DFT results

Compound; Symmetry; System; Theory; Calculated band gap [eV]
FeP2Ta6; P-62m; +1.12% shear strain between [1-100] and [11-20]; HSE; 0.0